DFT results

tetragonal Tc₃Ti (space group I4/mmm) was studied in r2SCAN, where its density equals 9.77 g/cm³, its E_hull (compound itself excluded from the hull) equals 55 meV per atom, its E_coh equals 6.13 eV atom⁻¹ and its DOS at the Fermi level equals 0.86 per eV per atom.
Within r2SCAN, tetragonal silver(I) bromide (space group P4/nmm) is found to have a hole effective mass in the heaviest direction of 1.25 m₀, an energy separation to the next band at the valence band maximum of 0.00 eV, a smallest splitting between the lowest and next conduction bands near the conduction band minimum of 3.98 eV, a minimum splitting between the top two valence bands near the VBM of 0.00 eV and an average intralayer effective mass of electrons at the r²SCAN level of 0.26 m₀. Experiment gives AgBr (Fm-3m) a hole mass of 0.79 m_e (single crystal, polaron mass; one of two values from band anisotropy, cyclotron resonance).
Within r2SCAN, tetragonal IrSeTh (space group P4/nmm) is found to have a volume of 23.2 Å3/atom.
Within r2SCAN+rVV10, trigonal Ca₂Cl₆Sr (space group P-31m) is found to have a formation energy per atom of -2.82 eV atom⁻¹.